{"formula": "(101)-oriented alpha-cristobalite SiO₂ with 4.9 Q3 Si-OH surface sites per nm²", "case": "band of the Si-O stretch of OH bonded to Si (mixed with the motion of the slab's own bonds; one mode per cell) at the reacting site after the step O-HfCl3* + H2Se → O-HfCl2(SeH)* + HCl (earlier: HfCl4 binds at O-H and loses Cl as HCl), 1.6 nm² supercell", "xc": "rev-vdW-DF2", "remark": "such values missed their lab check in r2SCAN+rVV10; the product may have lower forms", "harmonic frequency [1/cm]": 916}